First-principles data

Within r²SCAN+rVV10, the removal of one surface atom as GeI(g) on I-covered Ge(100) at 6.3 I atoms/nm², starting from the clean p(2×2) buckled-dimer surface (simulation cell with a 1.28 nm² cross-section parallel to the surface) (remark: not checked against measurements; an upper bound) is found to have a removal energy (at the easiest site found, with any ligands taken from the surface) of 4.21 eV.

Within TASK on r²SCAN geometries, Cd-doped GaAlAs2 (P-4m2, 3.12% of Ga sites substituted, 3.4×10²⁰ cm⁻³) (atomically ordered alloy, neutral dopants on a regular lattice, r2SCAN cell of the dopant-free crystal, SOC off) (remark: not checked against measurements) is found to have a band velocity relative to the undoped band's (corrected for the array's band folding, at the Fermi surface) of 0.90, a spectral weight kept by the unfolded band (at the Fermi surface) of 78 %, a share of the band on Cd (at the Fermi surface) of 4.2 % and a share of the band on the replaced atom before doping (at the Fermi surface) of 0.4 %.

Within DFT (r2SCAN), a (100)-oriented surface of Ti2N (dititanium nitride) (P4_2/mnm, #136) (anti-rutile-type structure, 19.7 Å slab, with a stepped cut in a cell of 3.02 × 9.87 Å, on one of the slab's two faces, for the outermost Ti atom) (remark: r2SCAN probably overstates the clean faces' magnetism) is found to have a Bader charge (the lower of its 2 distinct values) of 0.27 e, a Bader charge (the higher of its 2 distinct values) of 0.73 e, a shortest Ti-N distance (the lower of its 2 distinct values) of 2.003 Å, a shortest Ti-N distance (the higher of its 2 distinct values) of 2.026 Å, an atomic magnetic moment (the lower of its 2 distinct values) of 0.41 μB and an atomic magnetic moment (the higher of its 2 distinct values) of 0.62 μB.

Within HSE06 ΔSCF on r²SCAN+rVV10 geometries, an F atom (bonded to Cl; accepting an H bond from O) of intact adsorbed ClF3 on hydroxylated m-ZrO2(-111) at a bridging OH coverage of 4.5 nm⁻² (surface coverage 0.75 nm⁻²) (remark: its lab check passed, but had no case like this; at best metastable, as a reacted form is lower; less sure, as electrons probably drifted into a level that the hole pulls down) is found to have a core-level F 1s binding energy (from the vacuum level of the adsorbate-free surface, calibrated to one measured line) of 690.04 eV.

Within TASK on r²SCAN geometries, hafnium-doped GaAs (F-43m) with a dopant concentration of 3.4×10²⁰ atoms/cm³ (1.56% of the gallium replaced) (periodic neutral impurities, r2SCAN lattice of the undoped host, spin-orbit coupling neglected) (remark: not checked against measurements) is found to have an energy of the conduction valley at L relative to the band edge (undoped host) of 0.338 eV and a change on doping in the energy of the conduction valley at L relative to the band edge of -0.014 eV.

Within transition-state theory with Eckart tunneling on PW6B95-D3(BJ)//ωB97X-D3(BJ), the gas-phase oxidative addition MoHCp(CO)2 + CH4 → MoH2(CH3)Cp(CO)2 (remark: the same calculation in ωB97M-V missed its lab check on rates; may be far slower at low pressure) is found to have a log10 of the rate constant in cm³ molecule⁻¹ s⁻¹ (100 °C, high-pressure limit) of -15.9, a log10 of the rate constant in cm³ molecule⁻¹ s⁻¹ (200 °C, high-pressure limit) of -15.4, a log10 of the rate constant in cm³ molecule⁻¹ s⁻¹ (300 °C, high-pressure limit) of -15.0 and a log10 of the rate constant in cm³ molecule⁻¹ s⁻¹ (400 °C, high-pressure limit) of -14.6.

An O atom (of a hydroxyl; neighbours In at 2.24 Å (which has 6 O), In at 2.28 Å (6 O), In at 2.34 Å (6 O); H at 0.996 Å; 1.0 Å from the defect) at interstitial H (charge +1; as a hydroxyl; nearest metals Zn at 2.4 Å, In at 2.5 Å, In at 2.6 Å, In at 2.7 Å and In at 3.0 Å) in amorphous multicomponent oxide with In, Ga and Zn cations in a mole ratio of 5:1:6 was studied in DFT (r2SCAN) (remark: not checked against measurements; a learned potential made the glass; the structure isn't a minimum in HSE06; without the cell's charged background, about 0.2 eV higher per unit of positive charge; with the core hole its sign may differ), where its initial-state O 1s binding-energy shift (relative to its element's mean in the defect-free film) equals 0.61 eV and its initial-state O 1s binding-energy shift (relative to the same atom without the defect) equals 1.05 eV.

Within LC-ωPBE-D3(BJ)/SMD//B3LYP-D4, the aqueous cleavage of the In-O bond of InCl2(H2O)-OIn(OH)2(H2O) (a cluster model of In2O3) by HF with H3O⁺ (3 further explicit waters, etchant at 1 mol/L, its parts already together, an alternative to the lowest path found, a path on which the metal first binds the new group) (remark: this method missed its lab check; rough, as a constrained structure stands in for a saddle; a structure keeps a stray imaginary mode; the metal has fewer neighbors than in many solids, so may react far more easily than its film; the metal may hold too few waters; ωB97M-V's barriers on metals are below measured ones; forms with a further bridge, which can be much lower, were left out) is found to have a Gibbs energy barrier at 25 °C (largest rise from the reactants or any minimum reached first) of 46.6 kJ/mol.

A Ga atom (bonded to 4 O; 3.41 Å from the defect) at interstitial H (charge +1; as a hydroxyl; nearest metals Zn at 2.5 Å, In at 2.7 Å, Zn at 3.0 Å, Zn at 3.1 Å and Ga at 3.4 Å) in reduced-density amorphous InGaZnO4 (ρ = 5.24 g cm⁻³) was studied in LAK on r²SCAN geometries (remark: such values missed their lab check; a learned potential made the glass; includes a lasting rearrangement of the glass), where its quadrupole coupling C_Q of ⁷¹Ga equals -13.1 MHz.

Within PBEsol ΔSCF on r²SCAN+rVV10 geometries, a surface Hf atom (bonded to 6 O, and to Cl of the adsorbate; 0.8 Å below the adsorbate-free surface's top heavy atom; one of 4 alike) beside reacted NbCl5 (split into Cl4Nb (on Hf and O) and Cl (on Hf)) on bare monoclinic HfO2(-111) (coverage 0.76 per nm²) (remark: its lab check passed, but had no case like this; other products may be lower; less sure for a transition metal in a compound) is found to have a core-level Hf 4f7/2 binding-energy shift (relative to the substrate's own line) of 0.03 eV.

wurtzite AlN with Hf on 6.25% of the cation sites and compensating vacancies on 2.08% of the cation sites ((0001) film at +3% biaxial strain, one quasi-random Al44Hf3N48 cell, uniform polarization reversal through the layered hexagonal structure) was studied in DFT (PBEsol) (remark: the same calculation in r2SCAN+rVV10 missed its lab check; real films switch at far lower fields), where its intrinsic coercive field from the path's steepest slope (forward) equals 14.0 MV/cm and its intrinsic coercive field from the path's steepest slope (backward) equals 14.1 MV/cm.

Within optB86b-vdW on r²SCAN geometries, vacancy-mediated osmium diffusion in RhSi (rhodium silicide) (Pnma, #62) (substitutional on the Rh site, paired with a Rh vacancy, b < a < c setting) (remark: not checked against measurements; activation energies built on it missed their lab check) is found to have a migration barrier (along [010]) of 3.13 eV, a upper bound on the migration barrier (within the (001) plane) of 3.14 eV, a upper bound on the migration barrier (in all three dimensions) of 3.90 eV and a top of the highest hop in which the guest moves (above the lowest guest-vacancy pair) of 3.13 eV.

Within DFT (PBEsol), a free-standing 2.98 nm thick (10-10) film of Co (P63/mmc) (28 atomic layers, both faces Co-terminated and cut 0.71 Å above the next layer) (remark: a lower magnetic state may have been missed) is found to have a density of states at the Fermi level of 0.850 states/(eV atom).

stepped Rh(211) with an adsorbed layer of atomic O (O coverage of 5.6 atoms/nm²) was studied in rev-vdW-DF2 (remark: this method missed its lab check on pure metals), where its mean adsorption energy per O atom (O taken from gaseous H2O minus H2, negative if exothermic) equals 0.26 eV.

A surface O atom (bonded to 2 Al, and to Ga of the adsorbate; level with the adsorbate-free surface's top heavy atom; one of 2 alike) beside the adsorbed product of the step O-H* + O-GaMe2* → (O)2GaMe* + CH4 (earlier: GaMe3 binds at O-H and loses Me as CH4) on hydroxyl-terminated α-Al2O3(0001) at a bridging OH coverage of 15.3 nm⁻² (surface coverage 0.73 nm⁻²) was studied in r²SCAN on r²SCAN+rVV10 geometries (remark: the product may have lower forms), where its Bader charge of O (ground state) equals -1.50 e, its Bader charge of O (with the core hole, counting its charge) equals -0.87 e and its range of the initial-state O 1s shifts over the like atoms (highest less lowest) equals 0.15 eV.

Within LAK on r²SCAN geometries, GaN:Y (P6₃mc) with [Y] = 6.1×10²⁰ cm⁻³ (1.39% of Ga sites) (periodic neutral impurities, r2SCAN lattice of the undoped host, spin-orbit coupling neglected) (remark: not checked against measurements) is found to have a dopant scattering potential for electrons (rms matrix element times cell volume, between states 0.40 Å⁻¹ apart and 0.65 eV from the band edge) of 25 eV Å³.